formula & symmetry & case & functional & remark & result \\
\hline
Ru$_{3}$Ti$_{5}$ & P4/mmm & +1.6% biaxial strain in the (100) plane & TM & - & density of states within about 0.2 eV of the Fermi level 0.761 states/eV per atom \\
C$_{2}$Cl$_{4}$N$_{3}$P & Cmcm & - & HSE06+D3(BJ) & - & computed band gap 4.87 eV \\
C$_{22}$H$_{12}$S$_{4}$ & P$\bar{1}$ & - & r2SCAN+rVV10 & doubtful: the cell isn't fully relaxed & mean electron mass 3.43 electron masses \\
Ti2WMoC4 & C2/m & - & r²SCAN & - & mean distance from the W site to its 6 nearest neighbours 2.165 Å \\